Computed values

r2SCAN gives MnW3B8 (Pm) a mean distance from Mn to its 10 nearest neighbours of 2.322 Å and a mean distance from W to its 10 nearest neighbours of 2.337 Å.

r2SCAN gives Mn3CuFe2Ge6 (C2/m) a mean distance from Mn to its 10 nearest neighbours of 2.521 Å and a mean distance from Cu to its 10 nearest neighbours of 2.539 Å.